crystal, case, theory, remark, integrated s spin density within the atom's PAW sphere [electrons], np↑ − np↓ within the atomic PAW sphere [electrons], net spin of d character in the atom's projector augmented-wave sphere [electrons]
amorphous InGaZnO4 quenched at 270 K/ps, "In atom (neighbours O at 2.09, 2.12, 2.14, 2.25, 2.31 and 2.40 Å; nearest metal Zn at 2.99 Å; 2.75 Å from the defect) at interstitial H (charge 0; as H on metal; nearest metals Zn at 1.7 Å, Zn at 1.9 Å, In at 2.7 Å, Ga at 2.9 Å and Ga at 3.1 Å)", DFT (r2SCAN), a learned potential made the glass; the structure isn't a minimum in HSE06; this form is never the stable one in HSE06, -0.002, -0.002, 0.000